tetragonal ZnSnAs2(110)/hexagonal MoS2(0001) heterointerface; r²SCAN+rVV10 with HSE06 band edges; valence offset (film less substrate) 0.50 eV; conduction offset (film less substrate) -0.31 eV
I-42d MgGeP2(001) on Fd-3m Si(100), fit 3; r²SCAN+rVV10 (remark: this method missed its lab check); valence offset (film less substrate) -0.19 eV; conduction offset (film less substrate) 0.75 eV
chalcopyrite AgInTe2(001)/cubic CdTe(100) heterointerface, coincidence cell 2; HSE (remark: not checked against measurements); valence offset (film less substrate) 0.39 eV; conduction offset (film less substrate) -0.10 eV
chalcopyrite MgGeP2(001)/cubic Ge(100) heterointerface; r²SCAN+rVV10 with dielectric-dependent hybrid r²SCAN band edges (remark: this method missed its lab check); valence offset (film less substrate) -1.14 eV; conduction offset (film less substrate) 0.52 eV
orthorhombic AlInN2(010) [wurtzite (10-10)]/trigonal Se(10-10) heterointerface; r²SCAN+rVV10 with HSE06 band edges; valence offset (film less substrate) -0.89 eV; conduction offset (film less substrate) 0.05 eV
monoclinic ZrSe3(001)/trigonal ZrSe2(0001) heterointerface; r²SCAN+rVV10 with HSE06 band edges; valence offset (film less substrate) 0.10 eV; conduction offset (film less substrate) 0.20 eV
cubic CdS(111)B/cubic AlAs(111)A heterointerface, coincidence cell 3; r²SCAN+rVV10 with HSE06 band edges (remark: not checked against measurements); valence offset (film less substrate) -0.81 eV; conduction offset (film less substrate) -0.68 eV
Fm-3m MgS(100) on Pbcn CaNb2O6(010); r²SCAN+rVV10 with HSE06 band edges; valence offset (film less substrate) 2.40 eV; conduction offset (film less substrate) 0.95 eV
cubic ZnS(110)/tetragonal CuGaSe2(110) heterointerface; HSE; valence offset (film less substrate) -1.32 eV
Pmc21 InGaN2(010) [wurtzite (10-10)] on P42/mnm TiO2(100); r²SCAN+rVV10 with HSE06 band edges; valence offset (film less substrate) 1.39 eV; conduction offset (film less substrate) -0.39 eV
cubic CuI(110)/cubic CdSe(110) heterointerface, coincidence cell 2; r²SCAN+rVV10 with dielectric-dependent hybrid r²SCAN band edges (remark: this method missed its lab check); valence offset (film less substrate) 0.75 eV; conduction offset (film less substrate) 1.93 eV
orthorhombic GeSe(100)/rhombohedral TlErS2(0001) heterointerface; r²SCAN+rVV10 with HSE06 band edges (remark: 4f levels left out); valence offset (film less substrate) -0.75 eV; conduction offset (film less substrate) -1.24 eV
orthorhombic PtF4(100)/palmierite-type Sr3V2O8(0001) heterointerface; r²SCAN+rVV10 with HSE06 band edges; valence offset (film less substrate) -0.39 eV; conduction offset (film less substrate) -2.32 eV
P-4m2 InGaSb2(100) [zincblende (110)] on F-43m GaSb(110); r²SCAN+rVV10 with dielectric-dependent hybrid r²SCAN band edges (remark: not checked against measurements); valence offset (film less substrate) 0.12 eV; conduction offset (film less substrate) -0.40 eV
orthorhombic SrZrO3(010)/tetragonal BaZrN2(001) heterointerface; r²SCAN+rVV10 with HSE06 band edges; valence offset (film less substrate) -1.90 eV; conduction offset (film less substrate) 1.42 eV
rhombohedral YOF(0001)/rhombohedral Ge4As2Te7(0001) heterointerface; r²SCAN+rVV10 with HSE06 band edges; valence offset (film less substrate) -3.16 eV
orthorhombic PbBi2S4(001)/tetragonal PbTiO3(100) heterointerface; r²SCAN+rVV10 with HSE06 band edges; valence offset (film less substrate) 0.39 eV
C-type Tm2O3(110)/rhombohedral LaAlO3(11-20) heterointerface; r²SCAN+rVV10 with HSE06 band edges (remark: 4f levels left out); valence offset (film less substrate) 0.51 eV; conduction offset (film less substrate) 0.91 eV
F-43m ZnS(111)A on P-3m1 Er2O2Se(0001); r²SCAN+rVV10 with HSE06 band edges (remark: 4f levels left out); valence offset (film less substrate) -0.60 eV; conduction offset (film less substrate) -0.17 eV
cubic CuI(110)/tetragonal CdSnAs2(110) heterointerface; r²SCAN+rVV10 (remark: not checked against measurements); valence offset (film less substrate) 0.35 eV; conduction offset (film less substrate) 1.88 eV
orthorhombic Sr2Sn(100)/orthorhombic Si2N2O(110) heterointerface; r²SCAN+rVV10 with HSE06 band edges; valence offset (film less substrate) 3.82 eV; conduction offset (film less substrate) -2.30 eV
P21/c La2SiO5(100) on P4/nmm Ba2OTe(001); r²SCAN+rVV10 with HSE06 band edges; valence offset (film less substrate) -2.55 eV; conduction offset (film less substrate) 1.28 eV
trigonal La2O3(0001)/zircon-type HfSiO4(100) heterointerface; r²SCAN+rVV10 with HSE06 band edges; valence offset (film less substrate) 1.15 eV; conduction offset (film less substrate) -0.86 eV
triclinic In4Sn3O12(001)/monoclinic Cu2GeS3(010) heterointerface; r²SCAN+rVV10 with HSE06 band edges; valence offset (film less substrate) -2.57 eV; conduction offset (film less substrate) -1.02 eV
monoclinic ZrSe3(001)/zircon-type HfSiO4(101) heterointerface; r²SCAN+rVV10 with HSE06 band edges; valence offset (film less substrate) 1.09 eV; conduction offset (film less substrate) -5.26 eV
cubic Ge(110)/tetragonal CuAlSe2(110) heterointerface; r²SCAN+rVV10 with dielectric-dependent hybrid r²SCAN band edges (remark: not checked against measurements); valence offset (film less substrate) 1.38 eV; conduction offset (film less substrate) -0.57 eV
rhombohedral MoS2(0001)/rhombohedral MgCN2(01-12) heterointerface; r²SCAN+rVV10 with HSE06 band edges; valence offset (film less substrate) 0.72 eV; conduction offset (film less substrate) -2.89 eV
trigonal PtS2(0001)/hexagonal InN(0001)A heterointerface; r²SCAN+rVV10 with HSE06 band edges; valence offset (film less substrate) 0.91 eV; conduction offset (film less substrate) 1.43 eV
Pnma YF3(010) on F-43m LuNiSb(110); r²SCAN+rVV10 with HSE06 band edges; valence offset (film less substrate) -7.25 eV; conduction offset (film less substrate) 2.72 eV
F-43m BeTe(110) on I-42d CuGaSe2(110), fit 3; r²SCAN+rVV10 with dielectric-dependent hybrid r²SCAN band edges (remark: this method missed its lab check); valence offset (film less substrate) -0.14 eV; conduction offset (film less substrate) 1.26 eV
orthorhombic BaCl2(001)/monoclinic In6S7(001) heterointerface; r²SCAN+rVV10 with HSE06 band edges; valence offset (film less substrate) -2.15 eV; conduction offset (film less substrate) 3.40 eV
F-43m AlSb(110) on I-42d AgInSe2(110), fit 4; r²SCAN+rVV10 (remark: this method missed its lab check); valence offset (film less substrate) 0.72 eV; conduction offset (film less substrate) 1.64 eV